monoclinic Ca2MgN2 [P21/c] by r²SCAN -> hole effective mass along [101] 0.61 m₀, hole effective mass along [010] 5.4 m₀, hole effective mass along [10−1] 5.4 m₀